Simulation summary

- BS4ScSr in P2_1/m, #11: r2SCAN shifted to the HSE06 gap principal refractive index at 589 nm (axis inclined 35° to c) 2.49, index of refraction for b-polarized light (589 nm) 2.56, refractive index at 589 nm in a direction 18° from the a axis 2.61